Calculated properties

tetragonal FeSn2(100) surface [#140], outermost layer Sn, subsurface Fe; r2SCAN; Fe magnetic moment (topmost sites, within atomic spheres): 2.49 μ_B